{"formula": "Ag2Cl4Zn", "sg": "I-4", "xc": "HISS+SOC", "calculated min. direct gap [eV]": 4.513}
{"formula": "ordered HfS0.5Se1.25Te0.25", "sg": "P3m1", "xc": "BEEF-vdW", "volume [Å³/atom]": 27.3}
{"formula": "ordered Cd0.2Zn0.8Se0.8Te0.2", "sg": "Imm2", "case": "at 2 gigapascals", "xc": "DFT (PBEsol)", "remark": "without LO-TO splitting", "highest optical phonon frequency at Γ [1/cm]": 235}
{"formula": "ordered In0.5Ga0.5P0.75Sb0.25", "sg": "R3m", "xc": "DFT (r2SCAN)", "remark": "without LO-TO splitting", "highest optical phonon frequency at Γ [1/cm]": 358}